Simulation summary

[PBEsol on HSE06 geometries] InGaZnO4 [P2/m], P on O's site, Ga and Zn ordered in rows, charge +2, spin 1/2, on the O site with 2 Ga and 2 Zn at a mean 2.03 Å, about C1 symmetry, nucleus: O with 1 Ga at 1.97 Å and 3 In at 2.18 to 2.38 Å, 2.73 Å from the atom with the most spin (remark: this charge is never the stable one): isotropic ¹⁷O hyperfine coupling a = -9.69 MHz, axial ¹⁷O hyperfine coupling b (A∥ = a + 2b) = -8.93 MHz, quadrupole coupling eQVzz/h of ¹⁷O = -1.75 MHz, net spin on the atom (in its Voronoi cell) = 0.056 electrons
[HSE06] monoclinic hafnium dioxide [No. 14], Al at the Hf position, charge +1, spin 1, about C1 symmetry, nucleus: O with 3 Hf at 2.14 to 2.20 Å, 2.6 Å from the atom with the most spin (remark: a lower, rearranged state exists): isotropic ¹⁷O hyperfine coupling a = -25.2 MHz, axial ¹⁷O hyperfine coupling b (A∥ = a + 2b) = -59.1 MHz, quadrupole coupling eQVzz/h of ¹⁷O = -12.5 MHz, field-gradient asymmetry η = 0.04, net spin on the atom (in its Voronoi cell) = 0.761 electrons, net s spin on the atom (in its PAW sphere) = 0.012 electrons